Simulation summary

r²SCAN gives the (101) surface plane of VHfGe (space group No. 129) (terminated by half a layer of Hf over Hf and, on the other side, terminated by half a layer of Hf over V) a mean E$_{surf}$ of 2.65 J/m^2 and an azimuthally averaged mean surface stress (tensile > 0) of 0.5 N/m.
r²SCAN gives the (100) surface plane of RuY$_{3}$ (space group No. 62) (terminated by 2 Y over Ru) a tensile surface stress τ averaged over in-plane directions of 1.2 N/m.
HSE gives a pair made of a Sn-on-Zn substitution and a vacant O site ($\mathrm{Sn_{Zn}}$–$\mathrm{Va_{O}}$) in zinc oxide a net spin moment at charge +2 of 0 Bohr magnetons.
r²SCAN gives magnesium orthovanadate (space group No. 64) a volume per atom of 11.0 Å³ per atom.